Computed values

Formula & Symmetry & Case & Method & Remark & Result \\
\hline
Ti$_{2}$V$_{4}$Co$_{5}$Ir & Imm2 & - & PBEsol & - & mass per unit volume 8.772 g/cm³; mean nearest-neighbour distance 2.491 Å; a 4.125 Å; unit-cell edge length b 12.39 Å; c-axis lattice parameter 5.827 Å; mean bond length at the Ti site for 14-fold coordination 2.697 Å \\
Li$_{2}$InSbSe$_{4}$ (100) & I$\bar{4}$m2 & 5.6 Å film & LDA & doubtful: it includes the strain energy of another functional's geometry & surface energy per unit area 0.32 J/m2 \\
InGaSSe (100) & Pmn2$_{1}$ & 9.7 Å film & PBEsol & - & mean nearest-neighbour distance 2.389 Å; geometric slab thickness excluding atomic radii 8.259 Å; minimum distance between any two atoms 2.182 Å \\
Fr$_{2}$Ni$_{3}$Te$_{4}$ & Fmmm & - & BEEF-vdW & doubtful: it includes the strain energy of another functional's geometry & heat of formation -0.45 eV atom⁻¹ \\
LiSc$_{2}$RuO$_{6}$ & P2$_{1}$/c & Ti dopant on a Sc site, 1 in 8 & r2SCAN+D3(BJ) & not the ground state; doubtful: it includes the strain energy of another functional's geometry & substitutional energy 0.93 eV \\
Mg$_{3}$IrO$_{6}$ & R$\bar{3}$ & - & HSE06 & not the ground state & calculated largest spacing between adjacent energy levels near the Fermi level 1.643 eV; calculated highest occupied to lowest unoccupied eigenvalue gap 1.643 eV; maximum site-projected spin moment 1.498 Bohr magnetons \\
VPt$_{3}$ (0001) & P6$_{3}$/mmc & 6.7 Å film & MEAM (force field) & - & surface energy per unit area 2.00 J/m2 \\
Ti$_{3}$VGe$_{4}$Si$_{4}$ & C2 & - & r2SCAN+SOC & - & electronic density of states near the Fermi level (within about 0.4 eV) 0.324 states/eV per atom \\
Ti$_{12}$PtIn$_{3}$ & P4/mmm & neutral Ti vacancy (site 2 of 5), 32-atom cell, from the pure elements & HSE06 & doubtful: it includes the strain energy of another functional's geometry & formation energy 1.59 eV \\
MnRhCoZn & F-43m & - & r²SCAN & doubtful; without LO-TO splitting & highest Γ-point phonon frequency 231 cm⁻¹ \\
IrNbBa2O6 & Fm-3m, no. 225 & K(Ba) center, 1 in 8 & SOGGA11-X & doubtful & M$_{tot}$ per cell 1 Bohr magnetons \\
Zr$_{2}$ZnSi (010) & Amm2 & 5.7 Å film & r2SCAN+D3(BJ) & - & E$_{vac}$ − E$_{F}$ 3.89 eV \\
BaSrPtZn (11$\bar{2}$0) & R3m & 6.7 Å film & rMS-RPBEl & - & electronic density of states near the Fermi level (within about 0.2 eV) 0.687 states/eV per atom \\
Pb$_{3}$Sn$_{3}$SSe$_{5}$ & P3m1 & neutral Sn vacancy (site 2 of 3), 36-atom cell, from the pure elements & PBEsol & - & formation energy 1.23 eV \\
SrNiAl2 & R3m & (11-20) surface, 4.2 Å film & PBEsol+DMFT & - & largest screened d-shell local moment in the paramagnetic phase 0.073 Bohr magnetons; largest equal-time local magnetic moment of any d shell 0.923 Bohr magnetons; ratio of the quasiparticle effective mass to the band mass 1.074 \\
V2Rh3 & Immm & (110) surface, 8.6 Å film & r²SCAN & - & mean nearest-neighbour distance 2.471 Å; geometric slab thickness excluding atomic radii 6.467 Å; minimum distance between any two atoms 2.451 Å \\